Computed values

Task: estimate the DFT (r2SCAN) result for an O atom (bonded to 2 In, 1 Ga and 1 Zn; 2.87 Å from the defect) (the higher in shift of 2 such) at an O vacancy holding one H (charge +1; as H on metal; the missing O was bonded to 2 In and 1 Ga; nearest metals Ga at 1.9 Å, In at 2.0 Å, In at 2.4 Å, Ga at 3.3 Å and Zn at 3.4 Å) in a-InGaZnO₄ obtained at a quenching rate of 3 K ps⁻¹ (remark: not checked against measurements; a learned potential made the glass; without the cell's charged background, about 0.2 eV higher per unit of positive charge; with the core hole its sign may differ).
Answer: initial-state chemical shift of the O 1s binding energy from its mean in the defect-free film 0.34 eV and initial-state chemical shift of the O 1s XPS binding energy from the same atom's defect-free value -0.02 eV